Computed values

[r2SCAN+rVV10] K2NaAlP2 (space group Ibam), (101) surface plane, P termination above K2NaAl, from the bulk band edges: ionization potential = 3.49 eV
[DFT-r2SCAN] AgGaSeS (space group I212121), (101) surface plane, Ag termination above S, from the bulk band edges: ionization potential = 5.69 eV
[DFT-HSE06] C10H8CoN8O2 (space group P-1), (100) surface plane, N termination above N and 2 C, from the bulk band edges: ionization potential = 7.38 eV
[r2SCAN+rVV10] cesium bismuth bromide perovskite, (0001) surface plane, CsBr3 termination above Bi, from the bulk band edges: ionization potential = 6.25 eV
[DFT-r2SCAN] Sr2ZnO3 (space group Pnma), (101) surface plane, Zn termination above O, from the bulk band edges: ionization potential = 5.06 eV
[DFT-HSE06] barium hexafluorostannate (space group R-3), (14-50) surface plane, F (out of BaSnF2) termination above a half layer of F, a half layer of F, BaSnF (out of BaSnF2) and 2 F, from the bulk band edges: ionization potential = 11.17 eV
[DFT-HSE06] CaNbO4 (space group P-1), (110) surface, ending in O over O and CaNb, from the bulk band edges: ionization potential = 7.22 eV
[DFT-r2SCAN] ZnGeAsP (space group I212121), (110) surface plane, ZnGeP2 termination above ZnGeAs2, from the bulk band edges: ionization potential = 5.26 eV
[DFT-HSE06] Ca5Al6O14 (space group Cmc21), (100) surface, ending in CaAl2O4 over 2 O, from the bulk band edges: ionization potential = 7.64 eV
[DFT-r2SCAN] InNbO3 (space group R-3), (0001) surface plane, In termination above 3 O, from the bulk band edges: ionization potential = 4.44 eV
[r2SCAN+rVV10] RbInS2 (space group C2/c), (110) surface plane, 2 S termination above In, from the bulk band edges: ionization potential = 5.69 eV
[DFT-HSE06] Ba2SiSe4 (space group P21/m), (011) surface plane, Ba termination above 2 Se, from the bulk band edges: ionization potential = 5.02 eV
[r2SCAN+U] BaMn2F6 (space group P-31m), (10-11) surface plane, F termination above F and Mn, from the bulk band edges: ionization potential = 5.63 eV
[DFT-HSE06] SrBi2O4 (space group C2/m), (201) surface, ending in Bi over O, from the bulk band edges: ionization potential = 5.18 eV
[DFT-HSE06] Ag2InAlTe4 (space group I-4), (110) surface plane, Te termination above AgIn, from the bulk band edges: ionization potential = 5.56 eV
[DFT-r2SCAN] BaNb10SiO19 (space group P63), (0001) surface plane, a half layer of Ba termination above 3 O, from the bulk band edges: ionization potential = 4.71 eV